r²SCAN+U gives Na2Cu(SO4)2·2H2O [P21/c] a VBM offset between the two spin channels of 0.03 eV and an opposite-spin conduction band edge above the CBM of 3.37 eV.
r2SCAN predicts that Ga2 Ge1 Ni5 [I4/mmm, tetragonal] has a CIELAB lightness of 81, an a* value of 0.00, a CIELAB yellow-blue coordinate b* of 11 and a chroma (C*_ab) of 11.
r²SCAN+rVV10 gives Ag2 Br8 Ir1 Rb1 [P1̄, triclinic] a magnetization M of 0.03 Bohr magnetons per atom.
r2SCAN predicts that ZrF4 [I41/amd] has a mean atoms-in-molecules (AIM) basin volume for Zr of 9.3 Å^3 and a mean atoms-in-molecules (AIM) basin volume for F of 12.8 Å^3.